[PET-OMat-S (machine-learned potential)] La4Co2PdAuC2 (I4/mmm): K0 = 91 GPa